When a sheet of Janus PtSSe (space group P3m1) (1 layer) is calculated with optB88-vdW (remark: doubtful), the ionization energy is 6.29 eV. When a 2D sheet of trigonal In<sub>2</sub>S<sub>3</sub> (space group #164) (N = 3 layers) is calculated with HSE06@PBE, the ionization energy is 7.28 eV. We ran DFT-LDA on the (010) surface of BaAg2TiS4 (space group I222) (7.0 Å film) and found that its ionization energy is 5.86 eV. We ran DFT (PBEsol) on a (10-10) film of InN (about 12 Å thick, with Al for the outermost In) and found that its ionization energy is 5.25 eV.